First-principles data

Crystal  Space group  System  Functional  Cleaving energy [J/m2]
WS2  P63/mmc  sheet, 4 layers  SevenNet-l3i5+D3(BJ) (machine-learned potential)  0.56